Q: What does r2SCAN meta-GGA give for Ga on Si's site in β-Si3N4 (space group P63/m) (neutral, 1 unpaired electron)?
A: The Ga-N bond length (3 nearest N atoms) is 1.86 angstrom and the separation between gallium and its 4th closest neighboring nitrogen atom is 1.93 angstrom.